Simulation summary

Crystal, Space group, Method, Remark, Result
GeSi5, Pmma, DFT (r2SCAN), -, volume 21 Å³ per atom
HfC, "P6₃/mmc, no. 194", rVV10, -, volume 15 Å³ per atom
ordered Mg₀.₅Zn₀.₅O, "R3m, no. 160", PBEsol+D3(BJ), doubtful, hole mass (harmonic mean over directions) 0.715 m_e
MnFeNi₂, "Pmmm, no. 47", MEAM (force field), -, volume 12 Å³ per atom